Crystal, Space group, System, Functional, Remark, Substitution energy [eV]
WS3, Pm-3m, "V substituting for W, 1 in 8", PET-OMat-S (machine-learned potential), -, -0.5
GeSb2Te4, R-3m, "Si substituting for Sb, 1 in 8", r2SCAN, doubtful: it includes the strain energy of another functional's geometry, 0.4